{"compound": "deprotonation of [Zn(SO4)(H2O)5] to [Zn(SO4)(OH)(H2O)4]⁻ and H⁺ in aqueous solution", "system": "ligand, in any protonation state: sulfate", "method": "PBE0-D3(BJ)/SMD//B3LYP-D4 with no outer waters and a literature proton hydration energy", "remark": "the same calculation in ωB97M-V/SMD missed its lab check; the method's mean absolute error on like measurements is 4.1 log units", "pK_a at 25 °C": 13.0}
{"compound": "alpha-quartz silica", "system": "(S_{O} + V_{O}) complex, net magnetization 1 μB (q = +1), 0 μB (q = 0), metastable geometry for q = +1", "method": "HSE06 + one-dimensional multiphonon theory", "remark": "one charge is never the lowest (negative U); depends on where the coupling is taken; such values missed their lab check badly, and real capture can be far faster", "direct multiphonon-emission cross section for valence-band hole capture at 300 K, q = 0 [cm²]": 6.5e-16, "direct multiphonon-emission cross section for valence-band hole capture at 150 K, q = 0 [cm²]": 7.4e-16, "direct multiphonon-emission cross section for valence-band hole capture at 450 K, q = 0 [cm²]": 7e-16, "direct multiphonon rate coefficient for hole capture at T = 300 K into the defect with initial charge q = 0 [cm³/s]": 3.7e-09, "Ea(σp) near 300 K, q = 0 before capture [eV]": 0.00}
{"compound": "loss of neutral CF3 on electron ionization of gaseous CF3OCH3 to leave a rearranged OCH3⁺ cation and 2 free electrons", "system": "parent molecule: methyl trifluoromethyl ether", "method": "B2GP-PLYP-D3(BJ)//ωB97X-D3(BJ)", "remark": "this method's mean absolute error is over its lab check's limit", "0 K thermochemical limit for the reaction [eV]": 11.53}
{"compound": "Hf0.5Zr0.5O2/SiO2 (IL)/Si(001)", "system": "Si atom (bonded to 3 O at 1.61 to 1.66 Å and 1 Si at 2.51 Å; 1.2 Å from the defect's centre; 2.4 Å into the amorphous SiO2 from the Si/SiO2 interface at the channel's upper face) at an O vacancy (charge 0; 2.2 Å into the amorphous SiO2 from the Si/SiO2 interface at the channel's upper face) in a stack", "method": "PBEsol ΔSCF on HSE06 geometries", "remark": "atoms' shifts narrowly missed their lab check; one small model of the interface; the frozen core made Si's shifts 12% too large in test molecules; includes this model's interface dipole", "Si 2p core-level binding-energy shift ΔEB from the average peak position inside the pristine silicon [eV]": 2.74, "Si 2p binding energy shift due to initial-state effects, relative to the line averaged over the silicon interior before the defect is introduced [eV]": 1.34, "ΔBE(Si 2p), final-state term, w.r.t. mean line inside defect-free Si [eV]": 1.40}
{"compound": "gas-phase dissociation AlMeI → AlMe + I", "method": "B2GP-PLYP-D3(BJ)//ωB97X-D3(BJ)", "remark": "not checked against measurements", "ΔE_diss(0 K) [eV]": 2.22}
{"compound": "bare Si(100) p(2×2) surface with tilted dimers", "system": "reacted Br2 (split into 2 × Br (on Si)), coverage 0.85 × 10¹⁴ cm⁻²", "method": "r²SCAN on r²SCAN+rVV10 geometries", "remark": "other products may be lower", "vacuum-level shift upon adsorption (vs. the adsorbate-free surface) [eV]": 0.20}
{"compound": "zinc blende boron phosphide", "system": "C_{B}, in the q = +1 charge state", "method": "PBEsol", "radial distance R of the 4 nearest P atoms from C [Å]": 1.92, "harmonic carbon–phosphorus stretch constant for the 4 closest phosphorus atoms [eV/Å²]": 6.8}
{"compound": "single gas-phase pair of neutral H and Ir atoms", "system": "lowest-energy electronic solution found, classical scattering integral over the repulsive part of the pair potential, Ir impact on H at rest, energy as E_lab", "method": "scalar-relativistic r²SCAN", "remark": "not checked against measurements", "Sn(E = 19169 eV) [eV Å²]": 233, "Sn(E = 57507 eV) [eV Å²]": 353, "Sn(E = 191691 eV) [eV Å²]": 459, "Sn(E = 575074 eV) [eV Å²]": 510}